Computed values

Calculations on CsLuO2 (space group P63/mmc, No. 194) with PET-OMAD-S (machine-learned potential) yield a compression modulus of 109 GPa. With PBEsol, we obtain for MgGa2GeN4 (space group I-42m) a compression modulus of 173 GPa. With HSE06, we obtain for Zr2PdAu3 (space group P4mm, No. 99) a compression modulus of 164 GPa. Calculations on SrAgZn2Sn (space group Imm2, No. 44) with PBEsol yield a compression modulus of 58 GPa. With PET-MAD-S 1.6 (machine-learned potential), we obtain for CaAu2Si (space group R-3m, No. 166) a compression modulus of 69 GPa. With MACE-MPA-0 (machine-learned potential), we obtain for LiAl2NbO6 (space group R3, No. 146) a compression modulus of 139 GPa. With r2SCAN, we obtain for Fe6Ga3AlV2 (space group Immm, No. 71) (remark: doubtful) a compression modulus of 109 GPa. With PBEsol, we obtain for Rb2CaThO4 (space group P2/m) a compression modulus of 72 GPa.